Q: What does rev-vdW-DF2 give for Pd3P2S8 (P-3m1) (-1.5% uniaxial strain along [1-100])?
A: The conduction-band effective mass is 0.98 mₑ.

Task: estimate the DFT (PBE) result for LaBiFe₂O₆ (R3) (-3% biaxial strain parallel to (11-20)) (remark: doubtful).
Answer: conduction-band effective mass 1.82 mₑ

Q: What does DFT (LDA) give for CsRbGe2Br6 (Pm)?
A: The conduction-band effective mass is 0.60 mₑ.

Q: What does r²SCAN+rVV10 give for a sheet of MgTiO3?
A: The conduction-band effective mass is 1.95 mₑ.